Simulation summary

crystal	space group	system	theory	remark	result
amorphous Ga2O3	-	O atom (bonded to 3 Ga; 2.87 Å from the defect) at an O vacancy holding one H (charge +1; as H on metal; the missing O was bonded to 3 Ga; nearest metals Ga at 1.8 Å, Ga at 1.9 Å, Ga at 2.4 Å, Ga at 3.3 Å and Ga at 3.6 Å)	DFT-r2SCAN	not checked against measurements; a learned potential made the glass; without the cell's charged background, about 0.2 eV higher per unit of positive charge; with the core hole its sign may differ	ΔEB(O 1s, initial state) with respect to the pristine-film O average -0.26 eV; initial-state chemical shift of the O 1s XPS binding energy from the same atom's defect-free value 0.14 eV
amorphous In-Ga oxide (In:Ga = 3:1)	-	hydroxyl's O at interstitial H (charge +1)	r2SCAN with half a core hole	such values missed their lab check; a learned potential made the glass; some sites aren't minima in HSE06; some sites include a lasting rearrangement of the glass	O K-edge XANES onset energy shift with respect to the same atom in the defect-free host, 16-site average 2.08 eV; lowest value over 16 sites of the oxygen K-edge X-ray absorption onset shift, referenced to the same atom without the defect 1.15 eV; maximum signed shift among 16 sites of the O K-edge NEXAFS onset from that of the same atom in the defect-free cell 2.45 eV; 1σ dispersion of the change in onset position of the oxygen K absorption edge over 16 sites 0.32 eV; O K-edge XANES onset energy shift with respect to the same atom in the defect-free host, averaged over the 4 sites where the absorber is bonded to 2 In and 1 Ga 2.04 eV; shift of the onset of the O K-edge absorption (relative to the same atom without the defect, mean over the 9 sites where it's bonded to 3 In) 2.05 eV
low-density amorphous InGaZnO₄ (5.24 g/cm³)	-	hydroxyl's O at interstitial H (charge -1; with two electrons trapped on metals)	LAK ΔSCF on r2SCAN geometries	a learned potential made the glass; some sites may ionize in a larger cell; some sites aren't minima in HSE06; most sites include a lasting rearrangement of the glass; most sites are probably less stable than at charge +1	1σ of the O 1s CLS (N = 32 sites) 0.42 eV
trisilylamine adsorbed on bare θ-TaN(0001), ending in Ta	-	molecularly adsorbed at 1.12 per nm²	r2SCAN+rVV10	the surface is metastable, as it has a lower form; at best metastable, as a reacted form is lower in r2SCAN+rVV10	shortest Si_ads–Ta_surf bond distance 2.62 Å; shortest N_ads–Ta_surf bond distance 2.22 Å; shortest H_ads–Ta_surf bond distance 1.88 Å; maximum change in Si–H bond length upon adsorption 0.215 Å; maximum change in Si–N bond length upon adsorption 0.104 Å
wurtzite-structure Al₀.₆₇Sc₀.₃₃N with 2.08% of its cation sites occupied by B	-	cell and ions relaxed to zero stress, one Al₃₁Sc₁₆BN₄₈ SQS cell, single ferroelectric domain	r2SCAN+rVV10	not checked against measurements	piezoelectric stress coefficient e33 2.67 C/m2; piezoelectric stress coefficient e31 -0.76 C/m2; piezoelectric stress coefficient e15 -0.24 C/m2; e31,f -2.49 C/m2
α-quartz silica	-	V_O-Mg_Si, q = -1, S = 1/2, approximately C1 symmetry	r2SCAN on HSE06 geometries	-	spin population summed over all Mg atoms 0.08 electrons; spin population summed over all O atoms 0.25 electrons; spin population summed over all Si atoms 0.66 electrons
cyclo[CCHCH(O)CHCHCH]* + O* → cyclo[CCH(O)CHCCHCH]* + OH* on W(110)	-	-	harmonic transition-state theory on RPBE//rev-vdW-DF2	-	log10(kf/s⁻¹) at 200 °C, per site at unit coverages -7.5; log10(kf/s⁻¹) at 300 °C, per site at unit coverages -3.9; log10(kf/s⁻¹) at 400 °C, per site at unit coverages -1.4; log10 of the reverse rate constant in s⁻¹ at 300 °C, per site at unit coverages 8.9
amorphous Si₃N₄ with 4.3×10¹⁴ cm⁻² NH₂ and 4.3×10¹⁴ cm⁻² NH	-	reaction [C5H9O2]* + MoO2Cl2 → Cl* + [C5H9O2]MoO2Cl at a full inhibitor layer of pivalic acid (bound by tBuCOOH + NH2* → C5H9O2* + NH3; 3.4 per nm²), surface cell area 1.16 nm², p = 10 Pa	transition-state theory on r2SCAN+rVV10	not checked against measurements; a higher saddle may lie on the way; an unconfirmed saddle; its edge-sharing tetrahedra may be unusually reactive; one patch of a glass that a learned potential made; the slab has a lower form; with estimated vibrations	activation energy for reaction out of the adsorbed state from the Arrhenius equation at 400 °C 2.30 eV; log10(ν / s⁻¹) of the reaction out of the adsorbed state at 400 °C 12.4; base-10 logarithm of the unimolecular rate constant from the adsorbed state in s⁻¹ at 400 °C -4.9; log10 of the reactive uptake coefficient at 400 °C -19.8
bare NiAl(110)	-	Ni atom (bonded to 4 C, and to 2 Ni and 2 Al of the surface) of intact adsorbed Ni(CO)4, coverage 1.08 per nm²	RPBE ΔSCF on r2SCAN+rVV10 geometries	its lab check passed, but had no case like this; partly dissociated, with a bond stretched by over 18%; at best metastable, as a reacted form is lower; less sure for a transition metal in a compound	Ni 2p3/2 XPS peak position on a Fermi-referenced binding-energy scale calibrated with one measured line 854.15 eV; EB(Ni 2p3/2) − EB(substrate Ni 2p3/2) 1.28 eV
pair of neutral Cl and Rb atoms in vacuum	-	head-on impact, CM-frame energies, lowest electronic state obtained	scalar-relativistic r2SCAN	not checked against measurements	r_min(E = 1000 eV) 0.534 Å; r_min(E = 3000 eV) 0.3582 Å
monoclinic HfO2(001) on amorphous SiO2	-	Hf atom (bonded to 6 O at 2.04 to 2.29 Å; 2.2 Å from the defect's centre; 1.4 Å into the monoclinic HfO2 from the interface) at an O vacancy (charge +1; spin moment 1 μB; 1.5 Å into the monoclinic HfO2 from the interface) in a stack	HSE06 ΔSCF	atoms' shifts narrowly missed their lab check; one small model of the interface; the mean of any spin-split line; the frozen core made Hf's shifts 21% too large in test molecules	ΔEB(Hf 4f) relative to the same atom in the defect-free system -0.01 eV
non-crystalline In–Ga–Zn oxide with [In]:[Ga]:[Zn] = 3:1:1	-	Zn atom (bonded to 5 O at 1.94 to 2.32 Å), quenched sample no. 3, free of defects	DFT-r2SCAN	such values missed their lab check; a learned potential made the glass	⁶⁷Zn C_Q -10.8 MHz; asymmetry ηQ of the quadrupole coupling tensor 0.79
dissociation of adsorbed Al(N(CH₃)₂)2 into adsorbed Al(N(CH₃)₂) and N(CH₃)₂ on Al/Co-terminated CoAl(110)	-	-	r2SCAN+rVV10//rev-vdW-DF2	the same calculation in rev-vdW-DF2 missed its lab check; the slab's lower magnetic state isn't used	Ea from the adsorbed reactant 0.44 eV
breakup of adsorbed BOC(CF₃)(CHC(CF₃)(O)) into surface-bound hfac and one B adatom on the ruthenium (0001) surface	-	hfac: hexafluoroacetylacetonate	rev-vdW-DF2	the barrier may be too low, as DFT didn't follow the whole path	B–O distance in the transition state, breaking bond 2.00 Å; modulus of the imaginary harmonic frequency of the transition structure on a rigid slab 123 cm⁻¹; net atomic Bader charges summed over the adsorbate in the transition state -1.23 e; ZPE correction to the forward barrier -0.04 eV
CHCHCH* → C₂H₂* + CH* on Mo(110)	-	-	harmonic transition-state theory on optB88-vdW//rev-vdW-DF2	the same calculation in rev-vdW-DF2 missed its lab check on barriers	log10 k_fwd (s⁻¹) at 200 °C 11.1; log10 k_fwd (s⁻¹) at 300 °C 11.5; log10 k_fwd (s⁻¹) at 400 °C 11.7; log10 of the reverse rate constant in s⁻¹ at 300 °C, per site at unit coverages 0.7
BF2 adsorbed on Ir(111)	-	-	optB88-vdW//rev-vdW-DF2	the same calculation in rev-vdW-DF2 missed its lab check	formation energy (gas-phase references: HF, BH₃, H₂) -3.85 eV
baddeleyite-type hafnia	-	Nᵢ-Ti_Hf, charge +1, C1 symmetry, local vibrational mode: the only one	HSE06 at r2SCAN's lattice	its lab check passed, but had no case like this	harm. freq. 975 cm⁻¹
surface reaction SiH₂(ads) → SiH(ads) + H(ads) on Co/Si-terminated CoSi(100) with 12.8 Si adatoms per nm²	-	slab cell with a surface area of 1.17 nm²	harmonic transition-state theory on RPBE//rev-vdW-DF2	the surface itself rearranges; the layer rearranges into a higher form than its reference, and a lower one may exist	log10 of the reverse rate constant in s⁻¹ at 300 °C, per site at unit coverages 9.1
the reactant complex of the gas-phase oxidative addition W(CO)5 + SiH2Cl2 → W(SiH2Cl)Cl(CO)5	-	singlet	ωB97X-D3(BJ)	-	d(Si–Cl) for the bond broken by the reaction 2.06 Å; MBO of the Si–Cl bond that breaks in the reaction 1.15; W–Si separation for the bond created by the reaction 2.55 Å; W-Si Mayer bond order (bond formed by the reaction) 0.61; W–Cl separation for the bond created by the reaction 3.91 Å; W-Cl Mayer bond order (bond formed by the reaction) 0.03
single In atom on suspended single-layer 1T-PtSe₂ with one V_Se in the top face	-	adsorbed state for incidence from below	r2SCAN+rVV10	-	Bader effective charge of In, positive for electron loss 0.64 e; atomic moment of indium by Hirshfeld analysis 0.00 μB; net spin magnetization 1 μB; nearest-neighbor In–Se distance 2.93 Å; nearest-neighbor In–Pt distance 3.20 Å
bromellite (beryllium oxide)	-	Ru_Be center	DD-RSH-CAM	less sure for a partly filled d or f shell; the host's gap may be too wide	(-3/-4) CTL above the VBM 10.23 eV; (-3/-4) CTL below the CBM 1.44 eV
aqueous [Ir(OH)4(H2O)2]⁻	-	octahedral, singlet	ωB97M-V/SMD//B3LYP-D4 with no outer waters	-	HOMO energy -7.736 eV; lowest unoccupied MO energy (orbital may be spatially diffuse) 0.775 eV; continuum-model energy of solvation -380.1 kJ/mol; electric dipole moment with respect to the center of mass 6.21 D
boron arsenide (BAs)	#216	undissociated screw dislocation, Burgers vector 1/2⟨110⟩, line along ⟨110⟩, core structure: shuffle set, in the middle of a six-membered ring, dipole array with cores 17 Å apart	dielectric-dependent r2SCAN hybrid on r2SCAN geometries	the same calculation in r2SCAN missed its lab check; the lowest core is split in two, so its energy depends on the cell	excess core energy per unit length over the most stable r2SCAN core structure 0.369 eV/Å
rutile-based superlattice of TiO₂ and SnO₂ layered parallel to the (001) plane	-	3/1 cation-layer stacking, stress-free	DFT (LDA)	not checked against measurements	formation energy ΔEf with respect to 0.75 TiO₂ + 0.25 SnO₂, both in the rutile structure 81.8 meV per formula unit
electron-induced dipolar dissociation (DD) of an isolated LuO molecule into Lu⁺ and O⁻	-	-	PBE0-D3(BJ)//ωB97X-D3(BJ)	not checked against measurements	thermochemical threshold at 0 K 10.89 eV
InGaZnO4 (R3m) with Hf on 25% of the Zn sites (3.1×10²¹ cm⁻³)	-	crystal with Ga and Zn in separate layers, periodic array of neutral dopants, at the undoped r2SCAN lattice, no spin-orbit coupling	TASK on r2SCAN geometries	not checked against measurements	Fermi energy measured from the bottom of the conduction band for rigid filling of the undoped host bands with as many electrons 2.621 eV; rigid-band density of states at the Fermi level of the undoped host at the same electron concentration 5.4e+21 per eV per cm³
the gas-phase dissociative ionization e⁻ + AlMe2(PH3) → AlMe(PH3) + CH3⁺ + 2 e⁻	-	-	CCSD(T)//ωB97X-D3(BJ)	not checked against measurements	thermochemical threshold at 0 K 11.93 eV
aqueous cleavage of the Si-O bond of SiH(SiH3)2-OH (a cluster model of silicon) by F⁻	-	3 added explicit waters, c(etchant) = 1 mol/L, along the associative path	r2SCAN-D4/SMD//B3LYP-D4	this method missed its lab check	Gibbs energy of activation at 25 °C taken as the largest increase from the reactants or any preceding minimum 75.9 kJ/mol; decadic logarithm of the Eyring–Polanyi rate per bond in s⁻¹ at 25 °C with etchant at 1 mol dm⁻³ -0.5
ruthenium aluminide (RuAl)	#221	Ga_Al at the (112) APB, 1/2[111̄] shift, after a sideways translation away from the ideal geometry	PBEsol on r2SCAN geometries	not checked against measurements	segregation energy at the site closest to the fault plane (negative = bound) -0.120 eV
gaseous OsF5⁻	-	quintet, anion of: osmium pentafluoride	B2GP-PLYP-D3(BJ)//ωB97X-D3(BJ)	-	triplet–quintet electronic energy gap, E(triplet) − E(quintet) 0.43 eV
gaseous GeMeBr2⁻	-	singlet, anion of: dibromo(methyl)germanium	ωB97X-D3(BJ)	-	d(Ge–C) 2.010 Å; central atom–ligand distance d(Ge–Br) 2.481 Å; bromine–germanium–bromine angle 99 degrees; smallest ∠(Br–Ge–C) 93 degrees; θ_max(Br–Ge–C) 94 degrees
the gas-phase dissociative electron attachment e⁻ + HfF2(OH) → HfF(OH) + F⁻	-	-	CCSD(T)//ωB97X-D3(BJ)	not checked against measurements	thermochemical threshold at 0 K 3.19 eV